Simulation summary

Crystal & Method & Result \\
\hline
a Σ3(112) grain boundary in Ir with B in hole 1 & PET-MAD (a learned potential) & mean segregation energy ΔE_seg per point defect -1.30 eV; grain-boundary energy γ_GB -0.306 J/m2; excess volume 0.394 Å \\
Σ5 twist (100) grain boundary in Cu, second form, with S in hole 1 & PET-MAD (a learned potential) & mean segregation energy ΔE_seg per point defect -1.18 eV; grain-boundary energy γ_GB 0.463 J/m2; excess volume 0.683 Å \\
vacancy-containing Σ3(112) Mo grain boundary (large-volume atomic site vacant, 2-fold supercell) & LDA (VASP, on a learned potential's structure, mesh ang: 40) & mean segregation energy ΔE_seg per point defect -0.3 eV \\
a Σ3(112) grain boundary in Cu with its tight atom taken out & PET-MAD (a learned potential) & mean segregation energy ΔE_seg per point defect -1.18 eV; grain-boundary energy γ_GB 0.658 J/m2; excess volume 0.106 Å \\
Σ13(320) Mo grain boundary with S substituted at both the loose and tight sites & PET-MAD (a learned potential, grain ang: 16, relaxed ang: 12) & mean segregation energy ΔE_seg per point defect -1.79 eV; excess volume 0.912 Å \\
Σ5(310) Mo grain boundary with C at interstitial site 1 and S at the loose substitutional site & PET-MAD (a learned potential) & mean segregation energy ΔE_seg per point defect -1.40 eV; excess volume 1.13 Å \\
a Σ11(113) grain boundary in Co with N in hole 1 and Si for its tight atom, in a 2-fold cell & r2SCAN (our DFT code, relaxing) & mean segregation energy ΔE_seg per point defect -0.259 eV; grain-boundary energy γ_GB 0.147 J/m2; excess volume 0.798 Å \\
Σ19(331) grain boundary in Co with substitutional F at the loose site & LDA (VASP) & mean segregation energy ΔE_seg per point defect -2.13 eV; grain-boundary energy γ_GB -1.17 J/m2 \\
Ru (10-11) GB with C_i at site 1 in a 2× cell & r2SCAN (VASP, on a learned potential's structure, coarse mesh) & mean segregation energy ΔE_seg per point defect -0.56 eV; grain-boundary energy γ_GB 0.247 J/m2 \\
a Σ5(210) grain boundary in Rh with H in hole 2 and Cl for its roomy atom & PET-MAD (a learned potential) & mean segregation energy ΔE_seg per point defect -1.00 eV; excess volume 1.91 Å \\
a (20-23) grain boundary in Ru with C in hole 1 and S for its roomy atom and its tight atom taken out & PET-MAD (a learned potential) & mean segregation energy ΔE_seg per point defect -1.28 eV; grain-boundary energy γ_GB 0.684 J/m2; excess volume 0.926 Å \\
Ru (10-13) GB with C_i (site 1) + O_Ru (tight site) & r²SCAN & mean segregation energy ΔE_seg per point defect -0.946 eV; grain-boundary energy γ_GB -0.567 J/m2; excess volume 0.916 Å; area-specific resistance 0.6344 fΩ m² \\
vacancy-containing (10-14) GB in Ru (tight site vacant) & PET-MAD (a learned potential) & mean segregation energy ΔE_seg per point defect -1.59 eV; grain-boundary energy γ_GB 1.92 J/m2; excess volume 0.290 Å \\
a Σ17(410) grain boundary in Mo, second form, with C in hole 2 and its tight atom taken out & PET-MAD (a learned potential) & mean segregation energy ΔE_seg per point defect -2.35 eV; grain-boundary energy γ_GB 1.27 J/m2; excess volume 0.385 Å \\
a Σ5 twist (100) grain boundary in Co, second form, with S in hole 1 and S in hole 2 and B for its roomy atom & PET-OMATPES (a learned potential) & mean segregation energy ΔE_seg per point defect -1.66 eV; grain-boundary energy γ_GB -0.967 J/m2; excess volume 1.10 Å \\
a (11-23) grain boundary in Ru with S in hole 2 and S in hole 3 & r²SCAN & mean segregation energy ΔE_seg per point defect -2.51 eV; grain-boundary energy γ_GB -1.04 J/m2; excess volume 1.08 Å; area-specific resistance 0.854 fΩ m² \\
Rh Σ19(116) GB with H_i at site 1, S_i at site 3, H_Rh at the loose site and P_Rh at the tight site & PET-MAD (a learned potential) & mean segregation energy ΔE_seg per point defect -0.668 eV; grain-boundary energy γ_GB 0.326 J/m2; excess volume 0.963 Å \\
Cu Σ5(310) GB with interstitial C (site 1) in a 2× supercell & PET-MAD (a learned potential) & mean segregation energy ΔE_seg per point defect -0.736 eV; grain-boundary energy γ_GB 0.658 J/m2; excess volume 0.377 Å \\
a (10-12) grain boundary in Ru with O in hole 1 and O for its roomy atom & PET-MAD (a learned potential) & mean segregation energy ΔE_seg per point defect -1.16 eV; grain-boundary energy γ_GB -1.43 J/m2; excess volume 1.13 Å \\
Rh Σ11(113) grain boundary with Si at interstitial site 1 & r²SCAN & mean segregation energy ΔE_seg per point defect -0.366 eV; grain-boundary energy γ_GB 0.0133 J/m2; excess volume 1.02 Å \\
Mo Σ5(210) grain boundary with substitutional O at the tight site & PET-MAD (a learned potential) & mean segregation energy ΔE_seg per point defect -2.90 eV; grain-boundary energy γ_GB -0.145 J/m2; excess volume 0.525 Å \\
Σ5(210) Rh GB with F_i at site 1 and F_Rh at the loose site & PET-MAD (a learned potential) & mean segregation energy ΔE_seg per point defect -2.06 eV; excess volume 1.48 Å \\
S-doped Rh Σ11(113) grain boundary (substitution at the loose site) & r²SCAN & mean segregation energy ΔE_seg per point defect -0.996 eV; grain-boundary energy γ_GB -0.829 J/m2; excess volume 1.20 Å; area-specific resistance 0.5424 fΩ m² \\
Σ = 11 (113) CSL boundary in iridium with one H atom in each of voids 1 and 2 & PET-MAD (a learned potential) & mean segregation energy ΔE_seg per point defect -0.328 eV; grain-boundary energy γ_GB -0.4 J/m2; excess volume 0.531 Å \\
Ru (20-21) GB with B interstitials at sites 1 and 3 & PET-MAD (a learned potential) & mean segregation energy ΔE_seg per point defect -1.31 eV; excess volume 0.475 Å \\
Σ3(111) twin boundary in Cu with B occupying interstitial position 1 & PET-MAD (a learned potential) & mean segregation energy ΔE_seg per point defect -0.203 eV; grain-boundary energy γ_GB -0.561 J/m2; excess volume 1.18 Å \\
a Σ5(210) grain boundary in Co with H in hole 1 & PET-OMATPES (a learned potential) & mean segregation energy ΔE_seg per point defect -0.188 eV; grain-boundary energy γ_GB 1.28 J/m2; excess volume 0.374 Å \\
a Σ3(112) grain boundary in Mo with S in hole 1 and O in hole 2, in a 3-fold cell & r2SCAN (our DFT code, on a learned potential's structure, mesh ang: 32) & mean segregation energy ΔE_seg per point defect -0.685 eV \\
Σ = 11 (332) CSL boundary in molybdenum with one B atom in each of voids 1 and 2 & PET-MAD (a learned potential) & mean segregation energy ΔE_seg per point defect -1.96 eV; grain-boundary energy γ_GB -0.906 J/m2; excess volume 0.691 Å \\
Σ17(223) grain boundary in Ir with H in hole 2 and C in hole 3 and P for its tight atom & PET-MAD (a learned potential) & mean segregation energy ΔE_seg per point defect -0.333 eV; grain-boundary energy γ_GB 0.661 J/m2; excess volume 0.808 Å \\
Σ19(331) grain boundary in Rh with substitutional Cl at the loose site & PET-MAD (a learned potential) & mean segregation energy ΔE_seg per point defect -2.00 eV; grain-boundary energy γ_GB -0.825 J/m2; excess volume 1.21 Å \\
Σ17(410) grain boundary in Cu with C in hole 1 and O for its roomy atom & PET-MAD (a learned potential) & mean segregation energy ΔE_seg per point defect -0.6 eV; excess volume 0.909 Å \\